tetragonal Hg5S3Te2 (I-4m2) by HSE06 -> computed band gap E_g 0.00 eV
rhombohedral intermetallic TaNbCo3Cu (R3m), (0001) biaxial strain, ε_∥ = +3%, ε_⊥ = 0 by LDA (VWN) -> computed band gap E_g 0.00 eV